Computed values

SnGe3O8 (Cmmm)
functional: r2SCAN
formation energy: -1.79 eV/atom